{"compound": "WMoV₉", "space_group": "Cm", "method": "PBEsol", "V/N [Å^3/atom]": 13.5}